First-principles data

Formula, Space group, Method, Total magnetic moment per atom [μ_B/atom]
orthorhombic Ti2ZnBaN4, Ama2, r2SCAN, 0.0
orthorhombic Rh3MnSb4, Aem2, r²SCAN+rVV10, 0.0